Simulation summary

- Al2C (P-3m1), (11-20) surface, 6.2 Å film: LDA calculated band gap Eg 0.0 eV
- AlGaSb2O8 (Cm, monoclinic): r2SCAN alloy formation enthalpy from the C2/m parent compounds GaSbO4 and AlSbO4 4.190 meV atom⁻¹
- Sc4Zr5 (I4/mmm): LDA electronic DOS in a window of about ±0.2 eV centered on the Fermi energy 1.424 states/eV per atom
- BiSbTe3 (R3m, rhombohedral), two-dimensional (2D) nanosheet, 1-layer slab: r²SCAN+D4 calculated direct band gap 1.187 eV
- Ag3PTe4 (Pmn21), (100) surface, 4.3 Å film: SOGGA calculated direct band gap 0.469 eV
- HgBi2 (P-3m1, trigonal): PET-MAD-S 1.6 (machine-learned potential) formation energy 0.0 eV per atom
- Ti12AgZn3 (P4/mmm, tetragonal), Sn_Zn defect (site 2 of 2), 1 of 6 replaced: r2SCAN unit-cell edge length a 4.036 Å, unit-cell parameter c 16.19 Å, mean dopant–neighbour distance over the 12 closest atoms 2.887 Å, volume change per atom 1.416 %
- ordered In0.75Ga0.25S (Pm, monoclinic), Te_S defect (site 4 of 4), 1 of 16 replaced: vdW-DF-cx (remark: doubtful: it includes the strain energy of another functional's geometry) energy of substitution 1.2 eV
- Ti5CrRh4 (P4/mmm, tetragonal): r2SCAN (remark: without LO-TO splitting) highest optical phonon frequency at Γ 329 cm^-1
- Y2Rh3Si (P6_3/mmc, hexagonal), (10-10) face, 4.7 Å thick film: SG4 electronic DOS in a window of about ±0.2 eV centered on the Fermi energy 0.894 states/eV per atom
- CuPtBiS3 (P2_12_12_1, orthorhombic), (001) face, 12.5 Å thick film: PBEsol E_vac − E_CBM 4.5 eV
- Pt2Ag3 (R-3m, rhombohedral), Zn_Ag defect (next to 6 Ag and 6 Pt), 1 of 21 replaced: r2SCAN unit-cell edge length a 2.807 Å, unit-cell parameter c 35.36 Å, mean dopant–neighbour distance over the 12 closest atoms 2.796 Å, volume change per atom -0.572 %